## an O vacancy in amorphous InGaZnO4 (cooled at 270 K/ps), 168-atom sample no. 6, Fermi level at the conduction band minimum, against ½O2
DD-PBE0 results
remark: a learned potential made the glass; not checked against measurements
E_f + E_m (lowest formation energy, long-range migration barrier), q = +2: 4.07 eV

## interstitial H in amorphous In-Zn-O with an In/Zn atomic ratio of 2/1, 168-atom model no. 6, E_F = E_CBM, chemical potential from ½H2
DD-PBE0 results
remark: a learned potential made the glass; the activation energy is too high, to judge by measurements
E_f + E_m (lowest formation energy, long-range migration barrier), q = +1: 0.10 eV

## oxygen vacancy (V_O) in amorphous indium gallium zinc oxide with In:Ga:Zn = 5:1:6, 162-atom model no. 1, E_F = E_CBM, chemical potential from ½O2
HISS results
remark: a learned potential made the glass; not checked against measurements; the highest saddle's energy is only estimated
E_f + E_m (lowest formation energy, long-range migration barrier), q = +2: 3.59 eV

## interstitial H in amorphous In-Zn-O with an In/Zn atomic ratio of 1/5, 150-atom model no. 2, E_F = E_CBM, chemical potential from ½H2
r2SCAN results
remark: a learned potential made the glass; the activation energy is too high, to judge by measurements
E_f + E_m (lowest formation energy, long-range migration barrier), q = +1: -0.18 eV

## H_i defect in amorphous In-Ga-Zn oxide, cation ratio In:Ga:Zn = 2:1:1, 171-atom model no. 1, E_F = E_CBM, chemical potential from ½H2
r2SCAN results
remark: a learned potential made the glass; the activation energy is too high, to judge by measurements
E_f + E_m (lowest formation energy, long-range migration barrier), q = +1: -0.07 eV